First-principles data

Te-site I (site 2 of 3) in trigonal ordered WSe0.5Te1.5 (P3m1) (site fraction 1/12) was studied in DFT-LDA (remark: doubtful: it includes the strain energy of another functional's geometry), where its substitution energy equals 0.75 eV.